Calculated properties

| crystal | symmetry | system | theory | remark | result |
|---|---|---|---|---|---|
| zinc-blende SiGe | F-43m | Se on Si's site, an ordered alloy, net spin 1 μB at charge +1 and 0 μB at charge 0 | HISS | such barriers missed their lab check, and real ones can be far lower | Marcus capture barrier (electron capture at charge +1) 0.77 eV |
| m-hafnium oxide | - | Rh_i defect, net magnetization 0 μB (q = +3), 1 μB (q = +2) | r²SCAN | a lower electronic state was found; such barriers missed their lab check, and real ones can be far lower | Marcus capture barrier (electron capture at charge +3) 0.76 eV |
| diamond cubic silicon | - | H_i–Fe_i complex, μ_tot(q = +2) = 3 μB, μ_tot(q = +1) = 2 μB, q = +2 in a metastable atomic configuration | DD-r2SCAN | one charge would lose its carrier to a band; the carrier changes its orbital on the way; such barriers missed their lab check, and real ones can be far lower | Marcus capture barrier (electron capture at charge +2) 1.72 eV; classical capture barrier from the configuration-coordinate curves (hole capture at charge +1) 0.08 eV; Marcus capture barrier (hole capture at charge +1) 0.08 eV |
| diamond (carbon) | - | Ga_C defect, net magnetization 1 μB (q = 0), 0 μB (q = -1) | DD-r2SCAN | such barriers missed their lab check, and real ones can be far lower | Marcus capture barrier (hole capture at charge -1) 0.80 eV |
| InGaZnO4 (IGZO) | P2/m, no. 10 | N_O defect, ordered cation arrangement, O site bonded to 2 Ga and 2 Zn at 1.99 Å on average, net magnetization 2 μB (q = +3), 1 μB (q = +2) | HSE | one charge is never the lowest (negative U); the spin is unsure; an unsure charge correction; such barriers missed their lab check, and real ones can be far lower | Marcus capture barrier (electron capture at charge +3) 0.04 eV; classical capture barrier from the configuration-coordinate curves (hole capture at charge +2) 0.02 eV; Marcus capture barrier (hole capture at charge +2) 0.03 eV |
| wurtzite gallium nitride | - | Be_Ga defect, net magnetization 1 μB (q = 0), 0 μB (q = -1) | HSE | this level is far from its measurements; from an extrapolated curve; such barriers missed their lab check, and real ones can be far lower | Marcus capture barrier (electron capture at charge 0) 0.74 eV; classical capture barrier from the configuration-coordinate curves (hole capture at charge -1) 0.09 eV; Marcus capture barrier (hole capture at charge -1) 0.09 eV |
| wurtzite zinc oxide | - | Ag_Zn defect, net magnetization 2 μB (q = +1), 1 μB (q = 0) | DD-r2SCAN | such barriers missed their lab check, and real ones can be far lower | Marcus capture barrier (electron capture at charge +1) 1.86 eV; Marcus capture barrier (hole capture at charge 0) 0.00 eV |
| alpha-quartz silica | - | O_i–H_i complex, μ_tot(q = 0) = 1 μB, μ_tot(q = -1) = 0 μB, q = 0 in a metastable atomic configuration | HSE | other motions may carry the capture; one vibration describes it poorly; such barriers missed their lab check, and real ones can be far lower | Marcus capture barrier (hole capture at charge -1) 0.04 eV |